First-principles data

YbMgSn (P-62m) by DFT-r2SCAN → shortest Mg–Sn distance 2.92 angstrom, shortest Yb–Sn distance 3.23 angstrom
CaLaAgTe2Se (Cmcm) by r2SCAN+rVV10 → shortest Ag–Se distance 2.71 angstrom, shortest Ag–Te distance 2.78 angstrom, shortest Ca–Se distance 3.03 angstrom, shortest La–Se distance 3.08 angstrom
FeSb3P4O16 (Pm) by r2SCAN+U → shortest P–O distance 1.51 angstrom, shortest Fe–O distance 1.86 angstrom, shortest Sb–O distance 1.95 angstrom
SnZn5Ni6 (Cmmm) by DFT-r2SCAN → shortest Ni–Zn distance 2.48 angstrom, shortest Ni–Sn distance 2.58 angstrom
BiRh2BaSb (P21/m) by DFT-r2SCAN → shortest Rh–Sb distance 2.65 angstrom, shortest Rh–Bi distance 2.77 angstrom, shortest Ba–Rh distance 3.27 angstrom
SiO2 (Pmma) by DFT-r2SCAN → shortest Si–O distance 1.60 angstrom
SnKFrS3 (C2/m) by r2SCAN+rVV10 → shortest Sn–S distance 2.33 angstrom, shortest K–S distance 3.13 angstrom, shortest Fr–S distance 3.51 angstrom
Fe4WMg (F-43m) by DFT-r2SCAN → first-neighbor distance r(Fe–Fe) 2.39 angstrom, shortest Mg–Fe distance 2.81 angstrom, shortest W–Fe distance 2.82 angstrom
PtNb6Ti2 (C2/m) by DFT-r2SCAN → first-neighbor distance r(Nb–Nb) 2.70 angstrom, shortest Ti–Pt distance 2.72 angstrom
SnRh2LaGe (P4/nmm) by DFT-r2SCAN → shortest Rh–Ge distance 2.44 angstrom, shortest Rh–Sn distance 2.69 angstrom, shortest La–Rh distance 3.29 angstrom
PtCd2Li3O6 (C2/m) by DFT-r2SCAN → shortest Li–O distance 2.00 angstrom, shortest Pt–O distance 2.00 angstrom, shortest Cd–O distance 2.30 angstrom
MgNbCoIr (F-43m) by DFT-r2SCAN → shortest Mg–Co distance 2.68 angstrom, shortest Mg–Ir distance 2.68 angstrom, shortest Nb–Co distance 2.68 angstrom
ZrHfSbAs (P63mc) by DFT-r2SCAN → shortest Hf–As distance 2.66 angstrom, shortest Zr–As distance 2.69 angstrom, shortest Hf–Sb distance 2.93 angstrom
Sc3Sb2Se (Immm) by DFT-r2SCAN → shortest Sc–Se distance 2.81 angstrom, shortest Sc–Sb distance 2.89 angstrom
PtPd2Rh (P4/mmm) by DFT-r2SCAN → first-neighbor distance r(Pd–Pd) 2.74 angstrom, shortest Rh–Pt distance 2.74 angstrom
ThBrF3 (Pnma) by DFT-r2SCAN → shortest Th–F distance 2.29 angstrom, shortest Th–Br distance 3.04 angstrom
WCe3O6Cl3 (P63/m) by r2SCAN+U → shortest W–O distance 1.93 angstrom, shortest Ce–O distance 2.40 angstrom, shortest Ce–Cl distance 2.98 angstrom
C6H5Ag2ClO5S (P21/c) by r2SCAN+rVV10 → shortest H–O distance 0.98 angstrom, shortest H–C distance 1.08 angstrom, shortest C–O distance 1.32 angstrom, first-neighbor distance r(C–C) 1.38 angstrom, shortest O–S distance 1.45 angstrom, shortest C–Cl distance 1.74 angstrom
Cs4Tc6Se13 (C2/c) by r2SCAN+rVV10 → first-neighbor distance r(Se–Se) 2.39 angstrom, shortest Tc–Se distance 2.48 angstrom, shortest Cs–Se distance 3.39 angstrom
Os2GdCeP2O2 (P4mm) by DFT-r2SCAN → shortest Gd–O distance 2.30 angstrom, shortest Ce–O distance 2.33 angstrom, shortest Os–P distance 2.33 angstrom
TmCaCsBr6 (P312) by r2SCAN+rVV10 → shortest Tm–Br distance 2.76 angstrom, shortest Ca–Br distance 2.88 angstrom, shortest Cs–Br distance 3.56 angstrom
CsNdS2 (P63/mmc) by r2SCAN+rVV10 → shortest Nd–S distance 2.86 angstrom, shortest Cs–S distance 3.48 angstrom
Zn4IrTi5 (P4/mmm) by DFT-r2SCAN → shortest Ti–Ir distance 2.68 angstrom, shortest Ti–Zn distance 2.69 angstrom
Hg3SiTe2F6 (C2/m) by r2SCAN+rVV10 → shortest Si–F distance 1.70 angstrom, shortest Hg–Te distance 2.65 angstrom
InF (P63/m) by r2SCAN+rVV10 → shortest In–F distance 2.31 angstrom
Y6Pb8OF32 (R-3) by DFT-r2SCAN → shortest Y–F distance 2.20 angstrom, shortest Pb–F distance 2.48 angstrom, shortest Pb–O distance 2.66 angstrom
Ga2In2La3 (C2/m) by DFT-r2SCAN → first-neighbor distance r(Ga–Ga) 2.54 angstrom, shortest In–Ga distance 2.75 angstrom, shortest La–Ga distance 3.16 angstrom
Ag2Zn3Al (C2/m) by DFT-r2SCAN → first-neighbor distance r(Zn–Zn) 2.51 angstrom, shortest Zn–Al distance 2.57 angstrom, shortest Ag–Al distance 2.62 angstrom, first-neighbor distance r(Ag–Ag) 2.76 angstrom
Au2Gd4O9 (Pbcn) by DFT-r2SCAN → shortest Au–O distance 1.98 angstrom, shortest Gd–O distance 2.29 angstrom
GaCu4Ca (Cmmm) by DFT-r2SCAN → shortest Cu–Ga distance 2.50 angstrom, first-neighbor distance r(Cu–Cu) 2.51 angstrom, shortest Ca–Cu distance 2.93 angstrom
LiK2GeBr5 (Cmc21) by r2SCAN+rVV10 → shortest Li–Br distance 2.43 angstrom, shortest Ge–Br distance 2.64 angstrom, shortest K–Br distance 3.18 angstrom
Pd6ScCa (P4/mmm) by DFT-r2SCAN → first-neighbor distance r(Pd–Pd) 2.78 angstrom, shortest Sc–Pd distance 2.78 angstrom, shortest Ca–Pd distance 2.86 angstrom